formula & case & theory & interatomic distance R(Hf-Si) of the newly created bond in the first product [Å] & Mayer bond order between the newly bonded Hf and Si atoms in the first product & Hirshfeld atomic charge of hafnium in product 1 [e] & interatomic distance R(Si-C) of the newly created bond in the second product [Å] & Si-C Mayer BO (bond formed, product 2) & Hirshfeld (stockholder) charge on the second product's Si atom [e] \\
\hline
the gas-phase reaction Hf(CH3)2Cp2 + Si(OH)3(Si(OH)3) → Hf(Si(OH)3)(CH3)Cp2 + Si(OH)3(CH3) & second reactant: a molecular model of an oxygen vacancy, which is an Si-Si bond; surface modeled: silica & ωB97X-D3(BJ) & 2.69 & 0.89 & 0.45 & 1.85 & 1.15 & 0.52 \\